First-principles data

We ran HISS on the •Ge≡Ge3 defect near the GeO2/Ge(111) interface (1.0 Å into the Ge from interface 1, total charge 0, reaction: Ge• + H2 → Ge-H + H) (remark: one path at one site in one model; the released atom ends up bonded, not free; may include a change elsewhere in the stack; not checked against measurements) and found that its transition-state energy relative to the isolated neutral dangling bond and gas-phase H2 is 1.63 eV and its energy of the final state with respect to the neutral dangling bond plus free H2 is 0.44 eV.